DFT results

At the DFT-HSE06 level, Cd7STe6 (R3m, No. 160) ((0001)-plane biaxial strain: +0.5%) shows an a of 4.596 Å, a c-axis lattice parameter of 78.17 Å, a density of 5.521 g/cc, a mean distance to the closest neighbouring atom of 2.781 Å, a minimum first-shell distance around S of 2.553 Å and a first-shell S bond distance (max.) of 2.722 Å. At the rev-vdW-DF2 level, Al2SeS (P21/m, No. 11) (remark: without LO-TO splitting) shows a highest optical phonon frequency at Γ of 471 cm^-1. At the DFT-HSE06 level, FeCo2Pd (P3m1) shows a DOS within ~0.2 eV of EF of 0.407 states/eV per atom, a near-EF spin polarization of -45.87 % and a maximum local spin moment of 3.229 μ_B. According to DFT-PBEsol, CuRh (Pm-3m, No. 221) has a K0 of 217 GPa. According to DFT-PBEsol, Al6CuRu2 (C2/c, No. 15) has an enthalpy of formation of -0.25 eV per atom. According to vdW-DF3-opt2, Ru6NbTi5 (Immm, No. 71) (remark: doubtful: it includes the strain energy of another functional's geometry) has an enthalpy of formation of -0.68 eV per atom. According to SevenNet-0 (machine-learned potential), SnGa2ZnO6 (P-6m2, No. 187) (remark: doubtful: it includes the strain energy of another functional's geometry) has an enthalpy of formation of -1.39 eV per atom. According to GW (G0W0 from r2SCAN), cyanogen (Pbca, No. 61) ((001)-plane biaxial strain: +1%) has a calculated band gap of 9.11 eV.